Compound; Case; Functional; Remark; Density of atomic contacts across the interface between film-side Al and electrode-side Cu [per nm²]; d_min(Al_film–Cu_electrode) [Å]; ⟨d⟩ of Al(film)–Cu(electrode) contacts [Å]; Density of atomic contacts across the interface between film-side Y and electrode-side Cu [per nm²]; d_min(Y_film–Cu_electrode) [Å]; ⟨d⟩ of Y(film)–Cu(electrode) contacts [Å]
shorted MIM capacitor with a wurtzite Al0.75Y0.25N(0001) dielectric and Cu(111) electrodes; 8 cation planes thick, ordered alloy with zigzag chains of the rarer cation, fcc Cu strained to fit the film, abrupt single-domain model, at the interface that the polarization points toward; r²SCAN+rVV10; not checked against measurements; 18.8; 2.56; 2.71; 18.8; 2.67; 3.27